r2SCAN run on Mn2Ga2Sn (P-3m1), (10-10) facet, 11.3 Å thick film finished: surface energy = 0.82 J/m²
PET-OMat-S (machine-learned potential) run on LaIr2GaGe (P4/nmm), (100) facet, 12.6 Å thick film finished: surface energy = 1.22 J/m²
HSE06 run on Pb2CdSeTe2 (Imm2), (010) facet, 9.3 Å thick film (remark: doubtful: it includes the strain energy of another functional's geometry) finished: surface energy = 0.18 J/m²
GAM run on Ni3AgSn2Sb (Cm), (010) facet, 6.2 Å thick film (remark: doubtful: it includes the strain energy of another functional's geometry) finished: surface energy = 0.72 J/m²
r²SCAN+D3(BJ)-ATM run on SrCuInSe3 (P21/m), (010) facet, 8.1 Å thick film finished: surface energy = 0.57 J/m²
HSE06 run on Ba2SrReO6 (C2/m), (010) surface, 11.9 Å film (remark: doubtful: it includes the strain energy of another functional's geometry) finished: surface energy = 0.76 J/m²
rMS-RPBEl run on Mg2B (C2/m), (010) facet, 9.4 Å thick film finished: surface energy = 1.15 J/m²
HSE06 run on SrAu2AgZn2 (P-3m1), (10-10) facet, 15.4 Å thick film (remark: doubtful: it includes the strain energy of another functional's geometry) finished: surface energy = 0.94 J/m²